DFT (LDA) gives Cl (space group Pbca) (at 6 GPa) a mean electron effective mass of 0.64 m_e.
vdW-DF2 gives intermetallic Sc3Mn2Ag (space group P4/mmm) a net magnetic moment of 0.50 μB/atom.
r2SCAN-L predicts that Ag3GeS4 (space group Pmn21) (remark: doubtful: it includes the strain energy of another functional's geometry) has a formation energy of -0.23 eV/atom.
DFT-PBEsol predicts that FeIr3Ga2 (space group P4/mmm) has a net magnetic moment of 0.66 μB/atom.